Formula  Symmetry  Method  Valence split off energy [eV]  Valence spin splitting [meV]  Valence spin splitting coefficient α [eV Å]  Conduction spin splitting [meV]
BaSrCdAsP  No. 36  r2SCAN+SOC  0.14  0.00  0.23  0.00